First-principles data

Crystal; Space group; Theory; High-frequency dielectric constant ε_∞ used in the polaron model
NaGeBrF2; P21/m; perturbation theory for the dielectric response (r2SCAN); 3.24
tetragonal ZnB2Se4; I-4, No. 82; perturbation theory for the dielectric response (r2SCAN); 7.22
orthorhombic Sr2MgP2; Ibam, No. 72; perturbation theory for the dielectric response (r2SCAN); 6.89
Bi2I5Cl; Cm; perturbation theory for the dielectric response (r2SCAN); 6.12
KMgP; P4/nmm; perturbation theory for the dielectric response (r2SCAN); 5.34
Zn2AlSbSe2; P3m1; perturbation theory for the dielectric response (r2SCAN); 7.71
orthorhombic Rb2PtS2; Immm, No. 71; perturbation theory for the dielectric response (r2SCAN); 4.98
orthorhombic caesium germanium chloride; Cmc21, No. 36; perturbation theory for the dielectric response (r2SCAN); 3.94